Computed values

We ran MS2 on C substituting for B in orthorhombic OsB2 (Pmmn) (25% C) and found that its density of states within about 0.4 eV of the Fermi energy is 0.185 states/eV per atom.
When NbZrCN (R3m) is calculated with LAK, the density of states within about 0.4 eV of the Fermi energy is 0.312 states/eV per atom.